Computed values

compound & symmetry & system & functional & result \\
\hline
SnGeTe2(010) slab & Cm & 8.6 Å slab & r2SCAN & electron affinity (EA) 4.01 eV \\
CaPdIn2 intermetallic & Cmcm & (001)-oriented surface, 3.9 Å slab & vdW-DF2 & near-Fermi-level density of states (DOS, window half-width ≈ 0.2 eV) 1.281 states/eV per atom \\
Ti5CuNi2 intermetallic & I4/mmm & - & PBEsol & E_f -0.15 eV/atom \\
cadmium zinc sulfide (Cd6ZnS7) & I-4m2 & - & HSE06 & calculated widest gap in the density of states around EF 2.183 eV; calculated gap between the highest occupied and lowest unoccupied levels 2.183 eV \\